## monoclinic Zr₅Hf₂C₃N₄ in #8, neutral zirconium vacancy (V_Zr) (site 3 of 5), supercell of 42 atoms
r²SCAN results
mean outward shift of the defect site's first shell of neighbours: 0.131 Å
largest shift of a host atom: 0.149 Å

## Sr2MgS3 in P-3m1, neutral Sr vacancy, 24-atom cell
r²SCAN results
mean outward shift of the defect site's first shell of neighbours: 0.086 Å
largest shift of a host atom: 0.112 Å

## orthorhombic Zn₅Pd₄Sr₂ in #69, neutral palladium vacancy (V_Pd), supercell of 33 atoms
r²SCAN results
mean outward shift of the defect site's first shell of neighbours: -0.022 Å
largest shift of a host atom: 0.119 Å

## Cr4AgZnS8 in I-4m2, neutral Cr-on-S antisite (next to 3 Cr and 1 Zn), 28-atom cell
GGA-PBEsol results
mean outward shift of the defect site's first shell of neighbours: 0.391 Å
largest shift of a host atom: 1.344 Å

## cubic thorium(IV) sulfide in #225, neutral thorium vacancy (V_Th), supercell of 48 atoms
r²SCAN results
mean outward shift of the defect site's first shell of neighbours: -0.001 Å
largest shift of a host atom: 0.029 Å

## trigonal RhLa₆Sb₂ in #157, neutral antimony vacancy (V_Sb), supercell of 27 atoms
r²SCAN results
mean outward shift of the defect site's first shell of neighbours: 0.050 Å
largest shift of a host atom: 0.171 Å

## tetragonal AlGa₂Sc₂ in #127, neutral aluminum vacancy (V_Al), supercell of 30 atoms
r²SCAN results
mean outward shift of the defect site's first shell of neighbours: -0.181 Å
largest shift of a host atom: 0.182 Å

## monoclinic PtNbS₃Se in #6, neutral sulfur vacancy (V_S) (site 3 of 3), supercell of 24 atoms
r2SCAN+D3(BJ) results
mean outward shift of the defect site's first shell of neighbours: -0.045 Å
largest shift of a host atom: 0.339 Å

## tetragonal Al₃AgCo₂ in #123, neutral antisite aluminum on the cobalt sublattice (Al_Co), supercell of 24 atoms
r²SCAN results
mean outward shift of the defect site's first shell of neighbours: 0.108 Å
largest shift of a host atom: 0.150 Å

## tetragonal Cu₂TaTiGe₄ in #99, neutral antisite tantalum on the copper sublattice (Ta_Cu), supercell of 32 atoms
r²SCAN results
mean outward shift of the defect site's first shell of neighbours: 0.079 Å
largest shift of a host atom: 0.095 Å

## cubic Sn₂Ca₆O in #225, neutral tin vacancy (V_Sn), supercell of 36 atoms
r²SCAN results
mean outward shift of the defect site's first shell of neighbours: 0.056 Å
largest shift of a host atom: 0.056 Å

## hexagonal Ag₃Pt₂La in #191, neutral antisite silver on the platinum sublattice (Ag_Pt), supercell of 36 atoms
r²SCAN results
mean outward shift of the defect site's first shell of neighbours: 0.021 Å
largest shift of a host atom: 0.160 Å